Simulation summary

- AlF$_2$I on the Al-terminated (110) surface of Al$_3$Ti: optB88-vdW//rev-vdW-DF2 (remark: the same calculation in rev-vdW-DF2 missed its lab check) adsorption energy (negative values indicate binding) -2.30 eV, formation energy referenced to solid Al and gas-phase HF, HI and H$_2$ -5.98 eV
- dissociative electron attachment to gas-phase MoCl$_3$(NH$_2$) producing MoCl$_3$⁻ and NH$_2$: ωB97M-V//ωB97X-D3(BJ) (remark: not checked against measurements) reaction threshold energy from thermochemistry at 0 K 0.49 eV
- interstitial H$_2$ molecule in a-InGaZnO of composition In:Ga:Zn = 2:2:1, site-averaged next to voids, Fermi level at E$_c$, reference state: gaseous H$_2$: HISS (remark: a learned potential made the glass; not checked against measurements) energy of formation at charge 0 with H$_2$ remaining intact 0.16 eV
- B2 TiRh, relaxed using the r2SCAN functional: hybrid DFT (HSE06) (remark: the lattice has imaginary phonons at 295 K in one or more functionals) ballistic conductance per unit area across the (001) plane 1.31 ×10¹⁵ S/m², ballistic conductance per unit area across the (110) plane 1.34 ×10¹⁵ S/m², ballistic conductance per unit area across the (111) plane 1.36 ×10¹⁵ S/m²
- gas-phase dissociation InMe2(tBu)⁻ → InMe2 + tBu⁻: ωB97M-V//ωB97X-D3(BJ) (remark: not checked against measurements) D(0 K) 2.75 eV
- Mo(111) with adsorbed MoOBr$_3$: RPBE//rev-vdW-DF2 (remark: the same calculation in rev-vdW-DF2 missed its lab check on binding energies; some starts fell apart, so it may be short-lived) harmonic ΔG$_{ads}$ at 200 °C, 10 Pa -2.30 eV, harmonic ΔG$_{ads}$ at 300 °C, 10 Pa -2.00 eV, harmonic ΔG$_{ads}$ at 400 °C, 10 Pa -1.70 eV
- ordered Hf$_{0.5}$Zr$_{0.5}$O$_2$ (Pc), Fe replacing Hf (FeHf), polar orthorhombic phase, Hf and Zr in alternate (001) planes, charge +2, spin 2, about C1 symmetry, nucleus: O with 1 Fe at 1.87 Å, 1 Hf at 2.14 Å and 2 Zr at 2.16 to 2.35 Å, 1.87 Å from the atom with the most spin: hybrid DFT (HSE06) (remark: a lower, rearranged state exists; the ground state is unsure) integrated p spin density inside the atomic PAW sphere -0.058 electrons
- *CH$_3$CC → *CH$_2$CC + *H on the Al/Ni-terminated NiAl(110) facet: RPBE//rev-vdW-DF2 (remark: not checked against measurements) ΔE$_{rxn}$ (species adsorbed separately) 0.67 eV
- amorphous HfO$_2$ surface bearing 6.7 OH groups per nm², inhibitor layer of chlorotrimethylsilane (bound by SiMe3Cl + H* → SiC3H9* + HCl), surface cell area 1.19 nm², 0.8 molecules nm⁻²: r2SCAN+rVV10 (remark: one patch of a glass that a learned potential made) highest occupied Kohn-Sham eigenvalue of the slab, measured from the vacuum level -5.68 eV, conduction-band edge of the slab with respect to the vacuum level -1.34 eV
- amorphous In-Ga-Zn oxide (In:Ga:Zn = 2:3:1), Ga atom (bonded to 4 O; 3.07 Å from the defect) at an O vacancy holding one H (charge -1; as H on metal; the missing O was bonded to 1 In and 2 Ga; nearest metals Ga at 1.6 Å, Ga at 2.2 Å, In at 2.5 Å, Ga at 2.7 Å and Ga at 3.5 Å): HSE06 on r2SCAN geometries (remark: such values missed their lab check; a learned potential made the glass; it may ionize in a larger cell; metals trap two of the electrons, and in HSE06 such forms are almost never as stable as charge +1) ⁷¹Ga NMR quadrupolar coupling parameter C_Q -26.8 MHz
- amorphous InGaZnO4 of low density (4.75 g/cm³), O atom (neighbours Ga at 1.85 Å (which has 4 O), Ga at 1.86 Å (4 O), Zn at 1.90 Å (3 O); 2.54 Å from the defect) at interstitial H (charge 0; as H on metal; nearest metals Zn at 1.7 Å, In at 2.6 Å, In at 2.8 Å, In at 3.0 Å and Ga at 3.2 Å): DFT (r2SCAN) (remark: a learned potential made the glass; the structure isn't a minimum in HSE06; this form is never the stable one in HSE06) contact hyperfine parameter for O-17 -18.9 MHz, ¹⁷O hyperfine principal value (smallest in magnitude) -1.6 MHz, principal value of A(¹⁷O) with the second-largest magnitude -1.9 MHz, largest-magnitude ¹⁷O A-tensor principal component -53.3 MHz
- loss of one H atom from adsorbed COOH to the Rh(111) surface, leaving CO$_2$* and H*: RPBE//rev-vdW-DF2 energy barrier for the surface reaction from the adsorbed initial state 1.06 eV